We ran ωB97M-V//r2SCAN+rVV10 with a CCSD(T) cluster correction on the reaction O-Sn(NMe2)3* + OH → O-Sn(NMe2)2(OH)* + NMe2 (ligand's substitution by a radical; following O-H* + Sn(NMe2)4 → O-Sn(NMe2)3* + HNMe2; the grafted Sn is bonded to one O of the surface) on hydroxylated (101) surface of α-cristobalite SiO₂, 4.9 OH nm⁻², all single silanols (1.63 nm² surface cell) (remark: not checked against measurements; an electron probably moves on adsorption; the surface has already gained unpaired spins) and found that its adsorption energy before reaction (negative if bound) is -1.92 eV.
When the etch step (*O)(*Si)(*SiF)SiF + HF(g) → (*O)(*Si)SiF2 + *SiHF (HF breaking the Si-Si dimer bond; O inserted in one of its back bonds) on (2×1) Si(100) with one fluorine atom chemisorbed on each atom of the surface dimers (1.18 nm² surface cell) is calculated with r2SCAN+rVV10 (remark: not checked against measurements), the reactant adsorption energy (negative if bound) is -0.40 eV and the reaction energy from separated reactants to product is -2.04 eV.
We ran ωB97M-V//r2SCAN+rVV10 with a CCSD(T) cluster correction on the reaction Si2H6(g) + H* → SiH3* + SiH4(g) (exchange with a surface group; the two bonds swap partners) at a surface Ge atom on H-covered Ge(001)-2×1 (2.56 nm² cell) (remark: not checked against measurements) and found that its adsorption energy before reaction (negative if bound) is -0.50 eV, its E(separated products) − E(separated reactants) is -0.49 eV, its reaction energy ΔE, separated reactants → adsorbed products (before desorption) is -0.73 eV and its energy required to desorb the gaseous product is 0.24 eV.
We ran HSE06-D3(BJ)//r2SCAN+rVV10 on the reaction O-H* + SnMe4 → O-SnMe3* + CH4 (first ligand exchange) on hydroxylated bixbyite In₂O₃(111) with 3.4×10¹⁴ cm⁻² bridging OH groups (1.78 nm² surface cell) (remark: not checked against measurements) and found that its adsorption energy before reaction (negative if bound) is -0.83 eV, its E(separated products) − E(separated reactants) is -0.82 eV, its energy change from the separated reactants to the separated products, at the energetically preferred site found is -1.28 eV, its reaction energy ΔE, separated reactants → adsorbed products (before desorption) is -1.09 eV and its energy required to desorb the gaseous product is 0.27 eV.